{"compound": "monoclinic ZrO2", "space_group": "P21/c", "system": "Ca on Zr's site next to interstitial H, charge 0, spin 1/2, about C1 symmetry", "method": "PBEsol on HSE06 geometries", "remark": "this charge is never the stable one", "net spin on all the Ca atoms [electrons]": 0.01, "net spin on all the H atoms [electrons]": 0.00, "net spin on all the O atoms [electrons]": 1.02, "net spin on all the Zr atoms [electrons]": -0.03}
{"compound": "layered hexagonal (held flat) AlN with Mg on 8.33% of the cation sites and Hf on 8.33% of the cation sites", "system": "clamped to the wurtzite phase's (0001) plane at +2% biaxial strain, one quasi-random Al40Mg4Hf4N48 cell", "method": "r²SCAN+rVV10", "mean Bader charge of Al [e]": 2.52, "mean Bader charge of Mg [e]": 1.70, "mean Bader charge of Hf [e]": 2.33, "mean Bader charge of N [e]": -2.44}